Formula  Space group  System  Functional  Result
Ir2ZnGe  Fm-3m  on the lattice of Ni2ZnGe  DFT (PBEsol)  electron-phonon resistivity at 300 K 6.8 μΩ-cm
GaBP$_2$  P-4m2  +1.6% uniaxial strain along [100], other dimensions held  DFT (PBEsol)  total energy per atom referenced to zero strain 2.626 meV/atom; stress along the uniaxial loading direction (positive for tension) 3.594 GPa
Cs$_2$MgSnCl$_6$  Fm-3m  -  DFT (PBEsol)  ΔE$_f$ -1.76 eV per atom
BeCd$_3$Se$_4$  I-42m  on the lattice of BeZn3Se4  LAK  calculated lowest direct band-gap energy E$_{dir}$ 2.540 eV
ordered MgS$_{0.5}$Te$_{0.5}$  R3m  -  AM05  volume per atom 28.5 Å^3/atom
TaVSe$_5$  P-1  -  DFT-LDA  DOS near E$_F$ (about ±0.4 eV) 0.581 states/eV per atom
NaO$_2$Cl  C2/c  +1% uniaxial strain along [001], other dimensions held  r2SCAN+D3(BJ)  calculated lowest direct band-gap energy E$_{dir}$ 2.935 eV
V$_4$ReMo$_3$  Fmmm  -  r2SCAN meta-GGA  DOS near E$_F$ (about ±0.2 eV) 0.644 states/eV per atom